Computed values

At the hybrid DFT (HSE06) level, tetragonal CsRbBr2F2 [I4mm, no. 107] (remark: doubtful) shows a hole mass (harmonic mean over directions) of 2.606 m_e.
According to GLLB-SC, monoclinic GaS [C2/m, no. 12] has a hole mass (harmonic mean over directions) of 1.097 m_e.
At the r2SCAN+D3(BJ)-ATM level, orthorhombic Cu2HgGeS2Se2 [Fmm2, no. 42] (remark: doubtful: the gap is so narrow that the bands may be inverted) shows a hole mass (harmonic mean over directions) of 0.607 m_e.
At the DFT (r2SCAN) level, Pb4CdS5 [I4/m] shows a hole mass (harmonic mean over directions) of 0.356 m_e.
According to r2SCAN+D3(BJ), ZrHf2Se3S3 [Cm] has a hole mass (harmonic mean over directions) of 0.660 m_e, a shear modulus (Hill average) of 24.91 GPa, a Young's modulus (Hill average) of 60.68 GPa, an energy of mixing from ZrHf2Se6 and ZrHf2S6 in the P-31m structure of 2.169 meV/atom and a Poisson's ratio (Hill average) of 0.218.
At the DFT (LDA) level, monoclinic CsAgS3 [C2/c, no. 15] (remark: doubtful) shows a hole mass (harmonic mean over directions) of 1.335 m_e.
At the r2SCAN+D3(BJ) level, trigonal TeAsCl [P3m1, no. 156] shows a hole mass (harmonic mean over directions) of 0.852 m_e.
At the DFT (LDA) level, In2AlGaSe6 [P1] shows a hole mass (harmonic mean over directions) of 0.329 m_e.